formula	system	method	remark	result
H loss from adsorbed SiH2I2 to give SiHI2* and H* on the Co/Si termination of CoSi(100) after preadsorption of 3.4 CO/nm²	1.17 nm² cell	r2SCAN+rVV10//rev-vdW-DF2	the same calculation in rev-vdW-DF2 missed its lab check on clean surfaces' barriers; the slab's lower magnetic state isn't used	reverse reaction barrier with respect to separately adsorbed products 0.30 eV; transition-state energy relative to the gas-phase reactant -2.34 eV
dissociation of adsorbed CH3OH into adsorbed CH2OH and H on C2H5-precovered Ru(10-15) (5.9 C2H5 per nm²)	1.35 nm² cell	RPBE//rev-vdW-DF2	the layer rearranges into a higher form than its reference, and a lower one may exist; the layer rearranges into a lower form than its reference; the layer has a lower arrangement that the search missed; the barrier may be too high, as the path starts above the reactants' lowest state; the search may have missed a lower arrangement of the layer	reverse reaction barrier with respect to separately adsorbed products 1.16 eV
the reaction HCHO* → CH2* + O* on Mo(110) precovered with 8.9 Cl per nm²	1.12 nm² cell	RPBE//rev-vdW-DF2	the layer rearranges into a higher form than its reference, and a lower one may exist	reverse reaction barrier with respect to separately adsorbed products 1.76 eV; ΔΔE_TS (covered − clean, each vs. gas phase) 2.33 eV